Compound  Case  Functional  Remark  Thermopower S with 1e+18 carriers/cm³ at 600 K [μV K⁻¹]  Thermopower S with 1e+19 carriers/cm³ at 600 K [μV K⁻¹]  Thermopower S with 1e+20 carriers/cm³ at 600 K [μV K⁻¹]  Thermopower S with 1e+21 carriers/cm³ at 600 K [μV K⁻¹]
davanite (K2TiSi6O15)  CB electrons  r2SCAN + spin-orbit coupling  The electrons are so heavy that they may hop rather than move in bands, which the calculation assumes  -792  -594  -395  -195